{"compound": "InSb6Sc2Y3", "space_group": "P3m1", "method": "DFT-r2SCAN", "volume [Å³/atom]": 28.2}
{"compound": "C3Si2", "space_group": "R3m", "system": "-3% (11-20) biaxial strain", "method": "GFN1-xTB (tight binding)", "volume [Å³/atom]": 9.9}
{"compound": "Al2BaO6Zr", "space_group": "P4/mmm", "method": "PET-OMat-S (machine-learned potential)", "volume [Å³/atom]": 10.8}
{"compound": "InO7ScSi2", "space_group": "C2", "method": "DFT-PBEsol", "volume [Å³/atom]": 11.8}